Simulation summary

LDA+SOC run on Mn4WVCr2 [No. 166], +0.75% biaxial strain in the (0001) plane finished: density of states within about 0.2 eV of the Fermi level = 1.388 states/eV per atom
GGA-PBEsol run on fluorite-type CoSi2 finished: formation energy = -0.6 eV per atom [measured: formation enthalpy = -102.9 kJ/mol]
LDA run on PbAlAsSe [P4/mmm], on the lattice of SnAlAsSe finished: density of states within about 0.2 eV of the Fermi level = 0.230 states/eV per atom, mean Fermi velocity = 9.922 10⁵ m/s
PET-OMat-S (machine-learned potential) run on ordered Ge0.5Si0.5O2 [No. 4], +2% uniaxial strain along [100] finished: volume = 16 Å³ per atom
MACE-MPA-0 (machine-learned potential) run on ordered HgS0.5Se0.5 [No. 160], on the lattice of Cd2SSe (remark: without LO-TO splitting) finished: highest zone-center phonon frequency = 230 cm⁻¹
GGA-PBE run on NbHfP2 [No. 187] finished: calculated band gap = 0.0 eV
Stillinger-Weber (force field) run on MoTe2, 2D sheet, +2% biaxial strain in its plane (remark: without LO-TO splitting) finished: highest zone-center phonon frequency = 332 cm⁻¹
mBJ run on CdZnMg4O6 [No. 6], +0.5% biaxial strain in the (001) plane finished: mean electron effective mass = 0.39 electron masses